DFT results

Within r²SCAN+rVV10, CsAgScCl6 (space group C2, #5) is found to have an average Bader volume of Cs of 38.9 Å³, an average Bader volume of Ag of 16.9 Å³, an average Bader volume of Sc of 9.7 Å³ and an average Bader volume of Cl of 32.3 Å³. CaCuBi2 (space group P4/nmm) was studied in r²SCAN+rVV10, where its average Bader volume of Ca equals 14.6 Å³, its average Bader volume of Cu equals 16.9 Å³ and its average Bader volume of Bi equals 34.8 Å³. Ce2Ni12P7 (space group P-6) was studied in r2SCAN, where its average Bader volume of Ce equals 17.4 Å³, its average Bader volume of Ni equals 10.6 Å³ and its average Bader volume of P equals 14.4 Å³. Th6AsP2S3 (space group C2/m, #12) was studied in r2SCAN, where its average Bader volume of Th equals 23.1 Å³, its average Bader volume of As equals 28.9 Å³, its average Bader volume of P equals 27.0 Å³ and its average Bader volume of S equals 24.9 Å³. Within r2SCAN, Ba4SrInAl5 (space group P-6m2, #187) is found to have an average Bader volume of Ba of 31.0 Å³, an average Bader volume of Sr of 24.7 Å³, an average Bader volume of In of 63.1 Å³ and an average Bader volume of Al of 28.6 Å³. Within r²SCAN+rVV10, C26H36NiO4P2 (space group P-1, #2) is found to have an average Bader volume of Ni of 9.3 Å³, an average Bader volume of H of 6.9 Å³, an average Bader volume of C of 11.0 Å³, an average Bader volume of P of 11.3 Å³ and an average Bader volume of O of 14.9 Å³. Within r2SCAN, BaSr4Au2O8 (space group I4/mmm, #139) is found to have an average Bader volume of Ba of 21.5 Å³, an average Bader volume of Sr of 16.4 Å³, an average Bader volume of Au of 17.1 Å³ and an average Bader volume of O of 14.1 Å³. Within r2SCAN, YAg6Sn6 (space group Immm, #71) is found to have an average Bader volume of Y of 18.4 Å³, an average Bader volume of Ag of 19.3 Å³ and an average Bader volume of Sn of 25.4 Å³. ZrCrB4 (space group Pbam, #55) was studied in r2SCAN, where its average Bader volume of Zr equals 11.7 Å³, its average Bader volume of Cr equals 8.8 Å³ and its average Bader volume of B equals 8.4 Å³. Within r²SCAN+rVV10, Y4As3 (space group R-3m) is found to have an average Bader volume of Y of 21.4 Å³ and an average Bader volume of As of 33.7 Å³. Ca2Al (space group Pnma, #62) was studied in r2SCAN, where its average Bader volume of Ca equals 17.6 Å³ and its average Bader volume of Al equals 56.5 Å³. C12H10N2PtS2 (space group C2/c, #15) was studied in r²SCAN+rVV10, where its average Bader volume of N equals 11.1 Å³, its average Bader volume of H equals 6.7 Å³, its average Bader volume of Pt equals 21.7 Å³, its average Bader volume of C equals 10.3 Å³ and its average Bader volume of S equals 27.8 Å³.